First-principles data

Calculations on Tl4BS3I [Cm] with r2SCAN yield a magnetization M of 0.00 μ_B/atom.